First-principles data

We ran optB88-vdW//rev-vdW-DF2 on breakdown of P(CH3)2 already adsorbed on copper (111) into PCH3* and CH3* (remark: the same calculation in rev-vdW-DF2 missed its lab check) and found that its activation energy (Ea) relative to the adsorbed reactant state is 1.32 eV. We ran optB88-vdW//rev-vdW-DF2 on H atom transfer from adsorbed CH3C(C)CH2 to the Al-terminated Al3Ti(110) surface, leaving CH3C(C)CH* (remark: the same calculation in rev-vdW-DF2 missed its lab check) and found that its activation energy (Ea) relative to the adsorbed reactant state is 1.33 eV. When CH2CO* → CHCO* + H* on Ni(111) is calculated with RPBE//rev-vdW-DF2, the activation energy (Ea) relative to the adsorbed reactant state is 0.49 eV and the transition-state energy relative to the gas-phase reactant is 0.09 eV. We ran RPBE//rev-vdW-DF2 on the elementary step Si(CH3)3* → Si(CH3)2* + CH3* on θ-CuAl2(001) with Al termination and found that its activation energy (Ea) relative to the adsorbed reactant state is 1.08 eV. When SiHCl3* → SiCl3* + H* on Mo(321) is calculated with optB88-vdW//rev-vdW-DF2 (remark: the same calculation in rev-vdW-DF2 missed its lab check; the path may rise further; it probably has a faster way to split; only an estimate, as no saddle converged; further bonds break past the saddle), the activation energy (Ea) relative to the adsorbed reactant state is 0.12 eV and the transition-state energy relative to the gas-phase reactant is -0.79 eV. We ran optB88-vdW//rev-vdW-DF2 on dissociation of adsorbed Al(C2H5)Cl2 into adsorbed Al(C2H5)Cl and an adsorbed Cl atom on Al-terminated γ-TiAl(110) (remark: the same calculation in rev-vdW-DF2 missed its lab check) and found that its activation energy (Ea) relative to the adsorbed reactant state is 0.21 eV and its transition-state energy relative to the gas-phase reactant is -1.60 eV. When CH3C(CH3)CH3* → CH3C(CH2)CH3* + H* on Ru(10-11) is calculated with rev-vdW-DF2 (remark: this method missed its lab check), the activation energy (Ea) relative to the adsorbed reactant state is 0.04 eV. We ran rev-vdW-DF2 on the reaction B2* → 2 B* on Ni-terminated δ-Ni2Si(100) (axes b < a < c) (remark: this method missed its lab check; the saddle has no imaginary mode on a rigid slab; the surface itself rearranges) and found that its activation energy (Ea) relative to the adsorbed reactant state is 0.41 eV. When the reaction Al(Me-amd)(CH3)2* → Al(CH3)2* + Me-amd* on Rh(111) (Me-amd: N,N'-dimethylacetamidinate) is calculated with rev-vdW-DF2 (remark: this method missed its lab check), the activation energy (Ea) relative to the adsorbed reactant state is 0.33 eV and the transition-state energy relative to the gas-phase reactant is -2.17 eV. When the dissociation of adsorbed CH2 into adsorbed CH and H on Mo/Si-terminated tetragonal MoSi2(110) is calculated with r²SCAN+rVV10//rev-vdW-DF2 (remark: the same calculation in rev-vdW-DF2 missed its lab check), the activation energy (Ea) relative to the adsorbed reactant state is 0.20 eV. When the elementary step CH2NH2* → CH2NH* + H* at the Hf/N-terminated (100) surface of HfN is calculated with r²SCAN+rVV10//rev-vdW-DF2 (remark: the same calculation in rev-vdW-DF2 missed its lab check; the program warned about an electronic state; the barrier may be too low, as DFT didn't follow the whole path), the activation energy (Ea) relative to the adsorbed reactant state is 1.16 eV. We ran rev-vdW-DF2 on the elementary step CH2CHCC* → CHCHCC* + H* at the Al/Co-terminated (110) surface of CoAl (remark: this method missed its lab check) and found that its activation energy (Ea) relative to the adsorbed reactant state is 0.20 eV. When the reaction NH* → H* + N* on N-terminated ε-TaN(10-11) is calculated with optB88-vdW//rev-vdW-DF2 (remark: the same calculation in rev-vdW-DF2 missed its lab check), the activation energy (Ea) relative to the adsorbed reactant state is 1.62 eV. When breakdown of CF2CO already adsorbed on iridium (211) into CF2* and CO* is calculated with r²SCAN+rVV10//rev-vdW-DF2 (remark: the same calculation in rev-vdW-DF2 missed its lab check), the activation energy (Ea) relative to the adsorbed reactant state is 0.35 eV and the transition-state energy relative to the gas-phase reactant is -3.65 eV. When the elementary step CH2CCHCCH2* → CH2CCHCCH* + H* at the Al/Rh-terminated (110) surface of RhAl is calculated with rev-vdW-DF2 (remark: this method missed its lab check; the barrier may be far too high, as the path may not begin at the reactant's lowest pose), the activation energy (Ea) relative to the adsorbed reactant state is 0.86 eV. When H atom transfer from adsorbed SiH3I to the Si-terminated TaSi2(10-12) surface, leaving SiH2I* is calculated with rev-vdW-DF2 (remark: this method missed its lab check; it probably has a faster way to split; the saddle is mainly another motion than the bond's breaking), the activation energy (Ea) relative to the adsorbed reactant state is 0.09 eV and the transition-state energy relative to the gas-phase reactant is -0.33 eV. When the reaction TaF4* → TaF3* + F* on Al-terminated Al3Ta(110) is calculated with optB88-vdW//rev-vdW-DF2 (remark: the same calculation in rev-vdW-DF2 missed its lab check), the activation energy (Ea) relative to the adsorbed reactant state is 0.49 eV. When the reaction Nb(Cp)* → Nb(cyclo[CCHCHCHCH])* + H* on Si-terminated NbSi2(10-12) is calculated with r²SCAN+rVV10//rev-vdW-DF2 (remark: the same calculation in rev-vdW-DF2 missed its lab check; the barrier may be too low, as DFT didn't follow the whole path), the activation energy (Ea) relative to the adsorbed reactant state is 1.67 eV. We ran optB88-vdW//rev-vdW-DF2 on SiOH(ads) → OH(ads) + Si(ads) on Si-terminated Mo5Si3(110) (remark: the same calculation in rev-vdW-DF2 missed its lab check) and found that its activation energy (Ea) relative to the adsorbed reactant state is 1.05 eV. When the reaction Ni(EtCp)2* → Ni(cyclo[C(CHCH3)CHCHCHCH])(EtCp)* + H* on Ni/Si-terminated NiSi(111) is calculated with optB88-vdW//rev-vdW-DF2 (remark: the same calculation in rev-vdW-DF2 missed its lab check), the activation energy (Ea) relative to the adsorbed reactant state is 0.94 eV and the transition-state energy relative to the gas-phase reactant is -1.27 eV. When bond cleavage in CH3CCH2* yielding CH2CCH2* and H* on the Mo/N-terminated (001) facet of β-phase Mo2N is calculated with r²SCAN+rVV10//rev-vdW-DF2 (remark: the same calculation in rev-vdW-DF2 missed its lab check), the activation energy (Ea) relative to the adsorbed reactant state is 0.27 eV. When CH3C(C)NH2* → CH2C(C)NH2* + H* on Co(0001) is calculated with r²SCAN+rVV10//rev-vdW-DF2 (remark: the same calculation in rev-vdW-DF2 missed its lab check; the program warned about an electronic state), the activation energy (Ea) relative to the adsorbed reactant state is 0.98 eV. We ran optB88-vdW//rev-vdW-DF2 on the reaction Mo(Cp)* → Mo(cyclo[CCHCHCHCH])* + H* on Si-terminated Mo3Si(110) (remark: the same calculation in rev-vdW-DF2 missed its lab check) and found that its activation energy (Ea) relative to the adsorbed reactant state is 1.70 eV. We ran RPBE//rev-vdW-DF2 on TiI3* → TiI2* + I* on the Si/Ti-terminated C54-TiSi2(131) surface (lattice parameters a < b < c) and found that its activation energy (Ea) relative to the adsorbed reactant state is 0.10 eV.